{"formula": "fluorite zirconium dioxide", "xc": "HSE06@PBE", "calculated energy gap [eV]": 5.4, "measured": "band gap = 5.8 eV (cubic fluorite, indirect)"}
{"formula": "Ge2SiN4", "sg": "P21/m", "xc": "LDA", "shortest N nearest-neighbour distance [Å]": 1.722, "longest N bond length in the first coordination shell [Å]": 1.845}
{"formula": "SiGe", "sg": "Pnma", "xc": "AM05", "calculated energy gap [eV]": 0.2, "measured": "Si0.5Ge0.5 (alloy, amorphous): optical gap = 1.45 eV (film, hydrogenated a-Si,Ge:H, about 50 at.% Ge, glow discharge, Tauc plot)"}
{"formula": "Ba₂O₆RuTa", "sg": "P4/mmm", "xc": "MACE-MPA-0 (machine-learned potential)", "volume [Å3/atom]": 14}